Simulation summary

When LaLuSi2O7 (space group C2) (on the lattice of YLuSi2O7) is calculated with DFT (PBEsol), the εs is 11.0.

When Ga2Al2PSbAs2 (space group Fmm2) is calculated with DFT (PBEsol) (remark: doubtful), the εs is 14.0.